DFT results

crystal, symmetry, functional, minimum optical phonon frequency ω_min at the Γ point (imaginary modes negative) [cm⁻¹]
PdP2, C2/c, MACE-MPA-0 (machine-learned potential), 138.9